Simulation summary

crystal; case; functional; remark; result
methylated amorphous SiO2 (a model of SiOCH), with 2.8 Si-CH3 and 1.4 OH per nm², carrying the product of O-H* + CoCp2 → O-Co(C5H5)* + CpH; reaction Co(C5H5)* + H2 → CoH* + CpH, simulation cell cross-section 1.45 nm²; HSE06-D3(BJ)//r²SCAN+rVV10; "not checked against measurements; a spin crossing wasn't calculated; one patch of a glass that a learned potential made; the precursor's own reaction is doubtful; the slab may have a lower form"; "reaction barrier from the adsorbed state 0.91 eV; saddle-point energy relative to the isolated reactants 1.09 eV"
bare TiN(100); "reaction Mo(CO)6 → Mo(CO)5* + CO* at a full inhibitor layer of acetylacetone (enol) (bound by Hacac → C5H7O2* + ½ H2; 3.4 per nm²), 1.78 nm² cell"; optB88-vdW//r²SCAN+rVV10; "not checked against measurements; its electronic state is in doubt"; reaction barrier from the adsorbed state 1.63 eV
amorphous HfO2 with 6.7 OH per nm²; reaction CoCp2 → Co(C5H5)* + C5H5* (CoCp2 = bis(cyclopentadienyl)cobalt), 1.19 nm² cell; rev-vdW-DF2//r²SCAN+rVV10; "r2SCAN+rVV10 missed its lab check on barriers; a lower path may exist; a spin crossing wasn't calculated; a structure isn't fully relaxed; its electronic state is in doubt; one patch of a glass that a learned potential made; the path was followed in a higher electronic state; the saddle covers only part of the step"; "reaction barrier from the adsorbed state 2.10 eV; saddle-point energy relative to the isolated reactants 1.20 eV"
amorphous Al2O3 with 7.2 OH per nm²; "reaction C4H7O2* + H2 → nPrCOOH + H* at a full inhibitor layer of butanoic acid (bound by nPrCOOH + OH* → C4H7O2* + H2O; 4.5 per nm²), 1.11 nm² cell"; HSE06-D3(BJ)//r²SCAN+rVV10; "r2SCAN+rVV10 missed its lab check on layers' densities and losses; a higher saddle may lie on the way; one patch of a glass that a learned potential made; the reference surface relaxed to a lower form; the slab has a lower form"; "reaction barrier from the adsorbed state 1.83 eV; saddle-point energy relative to the isolated reactants 1.75 eV"
Si0.5Ge0.5(100)-(2×1), with one H on each dimer atom; reaction Ge-H* + GeCl4 → Ge-Cl* + GeHCl3, 1.22 nm² cell; r²SCAN+rVV10; "this method missed its lab check on barriers; a lower path may exist; one random arrangement of the alloy"; "reaction barrier from the adsorbed state 1.17 eV; saddle-point energy relative to the isolated reactants 0.82 eV"
bare (0001) face of ruthenium; "reaction C7H18NSi* + H2 → SiMe3(NEt2) + H* at a full inhibitor layer of (diethylamino)trimethylsilane (bound by SiMe3(NEt2) → SiC7H18N* + ½ H2; 1.9 per nm²), simulation cell cross-section 1.57 nm²"; optB88-vdW//r²SCAN+rVV10; "r2SCAN+rVV10 missed its lab check on layers' densities and losses; includes a rearrangement of the surface; the adsorbed molecule has a nearly broken bond; the saddle covers only part of the step"; reaction barrier from the adsorbed state 0.12 eV
bare (110) face of molybdenum; "reaction CoCp(CO)2 → C7H4CoO2* + H* (by C-H scission; CoCp(CO)2 = dicarbonyl(cyclopentadienyl)cobalt), simulation cell cross-section 1.12 nm²"; RPBE//r²SCAN+rVV10; "r2SCAN+rVV10 missed its lab check on barriers; a structure isn't fully relaxed; the adsorbed molecule has a nearly broken bond"; reaction barrier from the adsorbed state 0.61 eV
bare C54-TiSi2(001); "reaction HfCp(OMe)3 → C8H13HfO3* + H* (by C-H scission; HfCp(OMe)3 = (cyclopentadienyl)trimethoxohafnium), 1.57 nm² cell"; r²SCAN+rVV10; "this method missed its lab check on barriers; other bonds change too; the slab has a lower form"; "reaction barrier from the adsorbed state 0.97 eV; saddle-point energy relative to the isolated reactants -2.57 eV"
bare (110) face of tungsten; "reaction C4H10N* + H2O → BuNH2 + OH* at a full inhibitor layer of butylamine (bound by BuNH2 → C4H10N* + ½ H2; 6.1 per nm²), simulation cell cross-section 1.48 nm²"; optB88-vdW//r²SCAN+rVV10; r2SCAN+rVV10 missed its lab check on layers' densities and losses; "reaction barrier from the adsorbed state 0.66 eV; saddle-point energy relative to the isolated reactants 0.52 eV; reaction energy to the fully separated products, referenced to the separated reactants 0.33 eV"
bare cubic TaN(100), distorted; "reaction Ru(C6H6)(chd) → C12H13Ru* + H* (by C-H scission, on the surface's metal atoms; Ru(C6H6)(chd) = (benzene)(1,3-cyclohexadiene)ruthenium), simulation cell cross-section 1.54 nm²"; rev-vdW-DF2//r²SCAN+rVV10; "r2SCAN+rVV10 missed its lab check on barriers; a higher saddle may lie on the way; a lower path may exist; a structure isn't fully relaxed; crowded by its periodic images; its electronic state is in doubt; the adsorbed molecule has a nearly broken bond; the ideal slab's distortion is peculiar to this cell"; reaction barrier from the adsorbed state 1.61 eV
amorphous Ta2O5 with 4.7 OH per nm²; reaction O-H* + MoCp2H2 → O-MoH2(C5H5)* + CpH (MoCp2H2 = bis(cyclopentadienyl)dihydridomolybdenum), 1.27 nm² cell; optB88-vdW//r²SCAN+rVV10; "r2SCAN+rVV10 missed its lab check on barriers; one patch of a glass that a learned potential made; the slab has a lower form"; "reaction barrier from the adsorbed state 2.10 eV; saddle-point energy relative to the isolated reactants 0.64 eV"
hydroxylated m-ZrO2(-111) with 4.5 × 10¹⁴ bridging OH/cm²; reaction Ru(C6H6)(chd) → Ru(C6H6)* + chd (Ru(C6H6)(chd) = (benzene)(1,3-cyclohexadiene)ruthenium), simulation cell cross-section 1.33 nm²; rev-vdW-DF2//r²SCAN+rVV10; "r2SCAN+rVV10 missed its lab check on barriers; a lower path may exist"; "reaction barrier from the adsorbed state 2.18 eV; saddle-point energy relative to the isolated reactants 1.40 eV"
amorphous WO3 with 4.1 OH per nm² (a model of tungsten's native oxide), carrying the product of MoO2(acac)2 → MoO2(acac)* + acac*; reaction MoO2(acac)* + H2 → MoHO2* + Hacac, simulation cell cross-section 1.46 nm²; optB88-vdW//r²SCAN+rVV10; "not checked against measurements; one patch of a glass that a learned potential made; the precursor's own reaction is doubtful"; "reaction barrier from the adsorbed state 1.18 eV; saddle-point energy relative to the isolated reactants 1.07 eV; reaction energy from the separated reactants to the adsorbed products 0.95 eV"
β-Si3N4(0001) surface terminated with 6.0 Si-H and 6.0 NH groups per nm²; reaction Si-H* + Ru(EtCp)2 → Si-Ru(EtCp)* + EtCpH (Ru(EtCp)2 = bis(ethylcyclopentadienyl)ruthenium), simulation cell cross-section 1.50 nm²; r²SCAN+rVV10; this method missed its lab check on barriers; "reaction barrier from the adsorbed state 2.69 eV; saddle-point energy relative to the isolated reactants 1.94 eV"
bare (111) face of copper; reaction Cu(dmap)2 → Cu(dmap)* + dmap* (Cu(dmap)2 = bis(1-dimethylamino-2-propoxo)copper), simulation cell cross-section 1.48 nm²; optB88-vdW//r²SCAN+rVV10; "r2SCAN+rVV10 missed its lab check on barriers; a higher saddle may lie on the way; a lower, reacted state exists"; reaction barrier from the adsorbed state 0.54 eV
bare (0001) face of cobalt; "reaction Ru(chd)(CO)3 → C9H7O3Ru* + H* (by C-H scission; Ru(chd)(CO)3 = tricarbonyl(1,3-cyclohexadiene)ruthenium), simulation cell cross-section 0.84 nm²"; RPBE//r²SCAN+rVV10; "r2SCAN+rVV10 missed its lab check on barriers; a higher saddle may lie on the way; a lower path may exist"; "reaction barrier from the adsorbed state 0.77 eV; saddle-point energy relative to the isolated reactants 0.79 eV"
dimerized Si(100)-(2×1) slab bearing one NH2 per dimer along one side of the row and one H per dimer along the other; reaction Si-H* + MoCl5 → Si-Cl* + MoHCl4, simulation cell cross-section 1.18 nm²; optB88-vdW//r²SCAN+rVV10; "r2SCAN+rVV10 missed its lab check on barriers; includes a rearrangement of the surface; the adsorbed molecule has a nearly broken bond"; reaction barrier from the adsorbed state 1.19 eV
Cu2O(100) with 5.6 bridging OH per nm² (a model of copper's native oxide), carrying the product of O-H* + MoOF4 → O-MoOF3* + HF; reaction MoOF3* + H2 → MoHF3(OH)*, simulation cell cross-section 1.43 nm²; r²SCAN+rVV10; "not checked against measurements; the precursor's own reaction is doubtful"; "reaction barrier from the adsorbed state 1.53 eV; saddle-point energy relative to the isolated reactants 1.44 eV; reaction energy from the separated reactants to the adsorbed products 1.00 eV"
amorphous MoO3 with 4.1 OH per nm² (a model of molybdenum's native oxide); reaction O-H* + Ru(EtCp)(dmpd) → O-Ru(dmpd)* + EtCpH (Ru(EtCp)(dmpd) = (2,4-dimethylpentadienyl)(ethylcyclopentadienyl)ruthenium), 1.46 nm² cell; optB88-vdW//r²SCAN+rVV10; "r2SCAN+rVV10 missed its lab check on barriers; a spin crossing wasn't calculated; an approximate top, which may be no true saddle; an electron probably moves on adsorption; its electronic state is in doubt; one patch of a glass that a learned potential made; the adsorbed molecule is an ion; the path was followed in a higher electronic state"; reaction barrier from the adsorbed state 1.40 eV